## Cr1 Nb1 Se4 (space group Pmn21), sheet, 1 layer thick
HSE06 results
remark: doubtful: this k-mesh is coarse for a metal
electron work function: 5.59 eV

## FeNiB (space group Fmmm)
PBEsol results
density of states within about 0.4 eV of the Fermi energy: 0.875 states/eV per atom
electron spin polarization in an energy window around E_F: -18.08 %
max. atomic spin moment m_s: 1.570 μB

## Mg2Zn3O5 (space group R3m), S substituting for O (site 2 of 5), 1 in 15
PBE results
substitutional energy: 2.21 eV

## (100)-oriented Pd1 Si2 Ti1 surface (space group Pmn21), slab thickness = 3.9 Å
PBE results
density of states within about 0.2 eV of the Fermi energy: 0.682 states/eV per atom

## La2 O6 Sc1 Y1 (space group R3)
SevenNet-l3i5+D3(BJ) (machine-learned potential) results
elastic Debye temperature θ_D: 429.1 K

## As2 B1 Ga1 (space group R3m), neutral As on the Ga site (AsGa), 28-atom supercell, referenced to the pure elements
PBE+D3(BJ) results
remark: doubtful: it includes the strain energy of another functional's geometry
formation energy E_f: 1.83 eV

## Cl2 F4 Zr3, sheet
LDA results
remark: doubtful: it includes the strain energy of another functional's geometry
alloy formation energy referenced to the corresponding ZrCl2 and ZrF2 sheets: -6.754 meV atom⁻¹

## (111)-oriented cubic Mg2Sn surface, slab thickness = 7.9 Å
LDA results
remark: doubtful: it includes the strain energy of another functional's geometry
surface energy: 0.53 J/m2

## Cd3 Se3 Te1 Zn1 (space group Amm2)
AM05 results
V/N: 28.1 Å³/atom

## Sn5Ge3Si2 (space group Cm), Al substituting for Sn (next to 4 Sn), 1 in 15
LDA results
substitutional energy: 0.07 eV

## Hg1 S2 Zn1 (space group P3m1), neutral Hg on the Zn site (HgZn) (site 2 of 3), supercell of 36 atoms
PBE0@PBE results
calculated widest DOS gap near the Fermi level E_F: 1.781 eV
calculated ε(lowest unoccupied) − ε(highest occupied): 1.781 eV

## C2 I2 La1 Y1 (space group Cm)
PBE+D3(BJ) results
density of states within about 0.2 eV of the Fermi energy: 0.297 states/eV per atom